DFT results

Q: What does MACE-MPA-0 (machine-learned potential) give for MgIrPtZn (F-43m)?
A: The VRH shear modulus G is 54.67 GPa, the modulus of elasticity (Hill average) is 147.4 GPa, the elastic constant C11 is 189.2 GPa, the elastic constant C12 is 148.7 GPa, the elastic constant C44 is 103.5 GPa and the ν_VRH is 0.348.

Q: What does PBEsol give for wolframite-type GaNbO4?
A: The VRH shear modulus G is 78.88 GPa, the modulus of elasticity (Hill average) is 209.7 GPa, the ν_VRH is 0.329, the polycrystalline longitudinal sound velocity is 7.230 km/s and the speed of sound (shear waves, polycrystal) is 3.651 km/s.

Q: What does SevenNet-l3i5 (machine-learned potential) give for La2CuGe (Fm-3m)?
A: The VRH shear modulus G is 16.36 GPa, the modulus of elasticity (Hill average) is 44.97 GPa, the elastic constant C11 is 73.72 GPa, the elastic constant C12 is 52.85 GPa, the elastic constant C44 is 22.11 GPa and the ν_VRH is 0.375.

Q: What does PET-MAD-S 1.6 (machine-learned potential) give for MoZrTa2Si2 (Fmm2)?
A: The VRH shear modulus G is 94.38 GPa, the modulus of elasticity (Hill average) is 236.4 GPa, the ν_VRH is 0.252, the polycrystalline longitudinal sound velocity is 5.267 km/s, the speed of sound (shear waves, polycrystal) is 3.031 km/s and the Debye temperature ΘD from the average sound velocity is 395.2 K.